RhSbSe3 (Pnma, no. 62) by r²SCAN → m_h* along a 0.46 m₀, m*_h,b 0.56 m₀, hole effective mass along the c axis 1.4 m₀
Ba7Cl2F12 (P-6, no. 174) by r²SCAN → hole effective mass along the c axis 2.9 m₀
BiGaO3 (R3c, no. 161) by r²SCAN → m_h* (ab plane) 1.9 m₀, hole effective mass along the c axis 2.7 m₀
CrTa2O6 (P-1, no. 2) by r2SCAN+U → m*_h (20° off [1−10]) 1.3 m₀, m*_h (16° off [110]) 3.0 m₀, out-of-plane hole effective mass (⊥ ab) 30 m₀
Na2TlMoF6 (P21/c, no. 14) by r2SCAN+U → m_h* along a 2.9 m₀, m*_h,b 3.5 m₀, out-of-plane hole effective mass (⊥ ab) 44 m₀
BeCdSi2P4 (I-4, no. 82) by r²SCAN → m_h* (ab plane) 0.46 m₀, hole effective mass along the c axis 0.49 m₀
Rb2CuCl4 (P4/mmm, no. 123) by r2SCAN+rVV10 → m_h* (ab plane) 7.8 m₀
BaCe2MnN4 (Cmcm, no. 63) by r²SCAN → m_h* along a 2.2 m₀, hole effective mass along the c axis 7.3 m₀, m*_h,b 8.0 m₀
NbON (P21/m) by r²SCAN → m*_h,b 1.1 m₀, effective mass of holes at 10° to the c-axis 1.3 m₀, m_h* (10° from a*) 1.6 m₀
Cs3RbAu6S5 (P31m, no. 157) by r2SCAN+rVV10 → m_h* (ab plane) 3.7 m₀, hole effective mass along the c axis 3.4 m₀
NaInSnSe4 (I-4, no. 82) by r2SCAN+rVV10 → m_h* (ab plane) 2.3 m₀, hole effective mass along the c axis 1.4 m₀
ZrP2S6 (Fdd2, no. 43) by r2SCAN+rVV10 → hole effective mass along the c axis 1.6 m₀, m_h* along a 2.4 m₀, m*_h,b 3.0 m₀
MgNiO3 (R-3, no. 148) by r2SCAN+U → m_h* (ab plane) 4.6 m₀, hole effective mass along the c axis 5.6 m₀
Sr3Ca3TiS8 (R-3m) by r2SCAN+rVV10 → m_h* (ab plane) 1.4 m₀, hole effective mass along the c axis 1.4 m₀
CrCmS3 (Pnma, no. 62) by r²SCAN → m*_h,b 0.36 m₀, m_h* along a 0.46 m₀, hole effective mass along the c axis 2.6 m₀
LiFeGe2O6 (C2/c) by r2SCAN+U → hole effective mass at 15° from the a axis 2.0 m₀, m*_h,b 2.9 m₀, effective mass of holes at 15° to the ab-plane normal 14 m₀
MgSiF6·6H2O (P21/c, no. 14) by r2SCAN+rVV10 → effective mass of holes at 11° to the c-axis 8.0 m₀, m_h* (11° from a*) 39 m₀
PbNi(SeO4)2 (R-3, no. 148) by r2SCAN+U → m_h* (ab plane) 4.9 m₀, hole effective mass along the c axis 12 m₀
Li2FeCr(PO4)2 (P21/m, no. 11) by r2SCAN+U → m*_h,b 7.8 m₀, hole effective mass at 2° from the a axis 48 m₀
Cs2Cd(SeO3)2 (R-3m, no. 166) by r²SCAN → m_h* (ab plane) 12 m₀, hole effective mass along the c axis 4.5 m₀
(HNO3)(XeF2) (Pnma) by r2SCAN+rVV10 → m_h* along a 5.5 m₀, hole effective mass along the c axis 31 m₀, m*_h,b 33 m₀
C7H5NO5 (P-1, no. 2) by r2SCAN+rVV10 → hole effective mass at 14° from the a axis 2.6 m₀, m_h* (18° from b) 5.0 m₀, m*_h (14° off [11−1]) 9.8 m₀
Li4Sr3P4 (Immm) by r²SCAN → m*_h,b 0.29 m₀, m_h* along a 0.35 m₀, hole effective mass along the c axis 2.1 m₀
RbK3Na2Bi2 (P3m1, no. 156) by r2SCAN+rVV10 → m_h* (ab plane) 1.4 m₀, hole effective mass along the c axis 5.8 m₀